compound	space group	case	theory	Bader charge of O (one atom 3.0 Å from the defect's centre, the higher in value of 2 sorts there) [e]	Bader charge of Si (one atom 3.4 Å from the defect's centre) [e]	Bader charge of Si (one atom 3.5 Å from the defect's centre) [e]	Bader charge of Si (mean over 2 atoms 3.9 Å from the defect's centre) [e]	Bader charge of Si (one atom 4.1 Å from the defect's centre) [e]	Bader charge of O (one atom 4.4 Å from the defect's centre) [e]
alpha-quartz SiO₂	P3₂21	Mg atom occupying a Si lattice site neighboring an As atom occupying a Si lattice site (MgSi–AsSi), charge -1	r2SCAN meta-GGA	-1.38	3.20	3.23	3.21	3.21	-1.62